DFT results

compound	symmetry	system	theory	mean outward shift of the defect site's first shell of neighbours [Å]	largest shift of a host atom [Å]
Ca2Pd2Si	Fdd2	neutral Si vacancy, 30-atom cell	DFT-r2SCAN	0.006	0.080
SnGe3	Cmcm	neutral Sn vacancy, 32-atom cell	DFT-r2SCAN	-0.134	0.506
ScAgZrSe4	Imma	neutral Zr vacancy, 28-atom supercell	DFT-r2SCAN	0.019	0.229
Ti6Ni7Al16	Fm-3m	neutral Ni-on-Ti antisite defect, 29-atom supercell	DFT-r2SCAN	-0.026	0.411
double perovskite Pb2CoTeO6	C2/m	neutral O vacancy (site 2 of 2), 30-atom supercell	DFT-HSE06	0.051	0.451
CoPdNi10	Imm2	neutral Pd-on-Ni antisite defect (site 6 of 7), 36-atom supercell	DFT-r2SCAN	0.052	0.065
LaAl3Si	I4mm	neutral Al vacancy (4-fold site), 25-atom supercell	DFT-r2SCAN	-0.133	0.244
scheelite-type YVO4	I4_1/a	neutral vanadium vacancy, 24-atom supercell	DFT-r2SCAN	0.174	0.230
CoNbGe2	P4/nmm	neutral Nb vacancy, 32-atom supercell	DFT-r2SCAN	-0.033	0.081
Zr3PbO8	I-42m	neutral O vacancy (4-fold site), 24-atom supercell	DFT-HSE06	-0.103	0.480
SrCaMgPSb	Cmc2_1	neutral Mg vacancy, 30-atom supercell	DFT-r2SCAN	0.122	0.317
half-Heusler NiMnSb	-	neutral Ni vacancy, 24-atom supercell	DFT-PBEsol	-0.058	0.069
LuAg4	C2/m	neutral Lu-on-Ag antisite, 30-atom cell	DFT-r2SCAN	0.054	0.185
Y4BiAs2Se	P2/m	neutral Y vacancy (next to 3 As, 2 Bi and 1 Se), 32-atom supercell	DFT-r2SCAN	-0.030	0.192
Ga4AlP3As2	Cm	neutral Al-on-As antisite defect (next to 2 Al and 2 Ga), 30-atom supercell	DFT-r2SCAN	0.060	0.145
Nb3WMo4	P4/mmm	neutral Nb vacancy (site 1 of 2), 32-atom supercell	DFT-r2SCAN	-0.022	0.025
NaSr3TaO6	R-3c	neutral Na vacancy, 44-atom supercell	DFT-r2SCAN	0.065	0.155
SnSi4C2Ge3	Cm	neutral Ge-on-C antisite defect, 30-atom supercell	DFT-r2SCAN	0.342	0.371
Mo4NiCuAl10	Pmmm	neutral Al vacancy (next to 8 Al and 4 Mo), 32-atom supercell	DFT-r2SCAN	-0.034	0.118
RuRh3Co2Al6	P4/mmm	neutral Rh vacancy (next to 8 Al, 2 Co and 4 Rh), 48-atom supercell	DFT-r2SCAN	-0.017	0.031
Sc3Ir2Cu	P4/mmm	neutral Sc vacancy (8-fold site), 24-atom supercell	DFT-r2SCAN	-0.023	0.093
WAlC2	P3m1	neutral C-on-Al antisite defect, 36-atom supercell	DFT-r2SCAN	-0.387	0.433
Sr2LaMn2O7	I4mm	neutral La vacancy, 48-atom cell	DFT-r2SCAN	0.162	0.261
Ag5Hg4P8Cl5	C2/m	neutral P vacancy (next to 1 Ag, 2 Hg and 1 P), 44-atom cell	DFT-r2SCAN	-0.089	0.694
Cd2HgSTe2	I-4m2	neutral Te-on-Cd antisite defect, 30-atom supercell	DFT-PBEsol	0.047	0.404
LiBa3Ru2O9	P-3m1	neutral Ba vacancy (site 2 of 2), 30-atom cell	DFT-r2SCAN	0.025	0.151
BaPd3Ge	Imma	neutral Ge vacancy, 30-atom supercell	DFT-r2SCAN	-0.081	0.125
ScOF	Fddd	neutral F vacancy, 48-atom supercell	DFT-HSE06	-0.005	0.098
HfRhNiSn	F-43m	neutral Rh-on-Hf antisite defect, 32-atom supercell	DFT-r2SCAN	0.083	0.117
Pt9Zn2In	P4/mmm	neutral Zn vacancy, 24-atom supercell	DFT-r2SCAN	-0.018	0.034
HfSn2GeO8	Cm	neutral Hf-on-Sn antisite defect (site 1 of 2), 36-atom supercell	DFT-HSE06	0.018	0.045
Pb2SnSe2Te	P-3m1	neutral Se vacancy, 24-atom supercell	DFT-r2SCAN	-0.104	0.356